DFT results

We ran GGA-PBEsol on the band of the C-C stretch of CH3 bonded to C (mixed with the symmetric N-C stretch of CH2 bonded to C and N; rock of CH3 bonded to C; the 2nd highest in wavenumber of 3 such; one mode per cell) at the reacting site after the step O-H* + SiMe3(NEt2) → O-SiMe2(NEt2)* + CH4 on α-cristobalite SiO2(101) with a single-silanol density of 4.9 nm⁻² (computational cell 1.6 nm² in area) (remark: not checked against measurements; the product may have lower forms; rough, from few k-points) and found that its infrared intensity per cell, sum of the two in-plane polarizations is 28 km/mol.